Within PBEsol, MnPdSb4 [P2/m] (spins up-down-up-down) is found to have a net magnetic moment μ of 0.00 μ_B/atom.

Within BLYP, MoO2 [Pa-3] is found to have a net magnetic moment μ of 0.62 μ_B/atom.